{"formula": "SrCaTe2", "sg": "R-3m", "xc": "r2SCAN+rVV10", "bulk over shear modulus": 1.56, "longitudinal sound speed [km/s]": 3.96, "transverse sound speed [km/s]": 2.33, "mean sound speed [km/s]": 2.58, "Debye temperature [K]": 236, "minimum lattice thermal conductivity [W/(m K)]": 0.45}
{"formula": "SnSb7", "sg": "Pm", "xc": "r2SCAN+rVV10", "remark": "metallic, and in good metals electrons carry most of the heat", "bulk over shear modulus": 1.70, "longitudinal sound speed [km/s]": 3.21, "transverse sound speed [km/s]": 1.84, "mean sound speed [km/s]": 2.05, "Debye temperature [K]": 195, "minimum lattice thermal conductivity [W/(m K)]": 0.39}